Zr6AlCrO2 (space group Amm2) was studied in vdW-DF3-opt1, where its atomic volume equals 16.5 Å^3/atom.
RhPdBi$_4$ (space group P4/mmm) was studied in r2SCAN+SOC, where its atomic volume equals 25.9 Å^3/atom.
ScURe$_4$ (space group P6$_3$mc) was studied in PBEsol, where its atomic volume equals 17.4 Å^3/atom.
Within r2SCAN+rVV10, Cs2SnBr4I2 (space group I4/mmm) is found to have an atomic volume of 37.9 Å^3/atom.